Calculated properties

Within DFT (r2SCAN), PtRhSi (space group No. 216) is found to have a reflectance trough wavelength of 720 nm and a minimum reflectance of the dip of 57 %.
Within DFT (r2SCAN), Ni₂Mg₂Ca₅ (space group No. 64) is found to have a reflectance trough wavelength of 490 nm and a minimum reflectance of the dip of 54 %.
Zr₂BiO₂ (space group No. 139) was studied in DFT (r2SCAN), where its reflectance trough wavelength equals 620 nm and its minimum reflectance of the dip equals 34 %.
Within DFT (r2SCAN), ZnPdCoHf (space group No. 216) is found to have a reflectance trough wavelength of 400 nm and a minimum reflectance of the dip of 37 %.
Sc4NCl5 (space group C2/m) was studied in DFT (r2SCAN), where its reflectance trough wavelength equals 650 nm and its minimum reflectance of the dip equals 32 %.
Within DFT (r2SCAN), Sc3PdAu2In3 (space group P-62m) is found to have a reflectance trough wavelength of 470 nm and a minimum reflectance of the dip of 45 %.
Within DFT (r2SCAN), RuNaO₂ (space group No. 12) is found to have a reflectance trough wavelength of 600 nm and a minimum reflectance of the dip of 11 %.
Within DFT (r2SCAN), Al₄ZnNi₂Hf (space group No. 139) is found to have a reflectance trough wavelength of 480 nm and a minimum reflectance of the dip of 44 %.
Al₅Zn₇Sr (space group No. 44) was studied in DFT (r2SCAN), where its reflectance trough wavelength equals 500 nm and its minimum reflectance of the dip equals 75 %.
CeCa₂N₂ (space group No. 166) was studied in r2SCAN+rVV10, where its reflectance trough wavelength equals 700 nm and its minimum reflectance of the dip equals 15 %.
MgTiCu4Zn2 (space group P4/mmm) was studied in DFT (r2SCAN), where its reflectance trough wavelength equals 530 nm and its minimum reflectance of the dip equals 46 %.
Within DFT (r2SCAN), SrPd2Ge2 (space group I4/mmm) is found to have a reflectance trough wavelength of 480 nm and a minimum reflectance of the dip of 32 %.
LaScTiIr2 (space group I-4m2) was studied in DFT (r2SCAN), where its reflectance trough wavelength equals 470 nm and its minimum reflectance of the dip equals 44 %.
Within DFT (r2SCAN), GaTaPd₂ (space group No. 123) is found to have a reflectance trough wavelength of 420 nm and a minimum reflectance of the dip of 39 %.
Ba₄O₃F (space group No. 221) was studied in DFT (r2SCAN), where its reflectance trough wavelength equals 560 nm and its minimum reflectance of the dip equals 0.0 %.
InZn₁₀Mg (space group No. 47) was studied in DFT (r2SCAN), where its reflectance trough wavelength equals 620 nm and its minimum reflectance of the dip equals 80 %.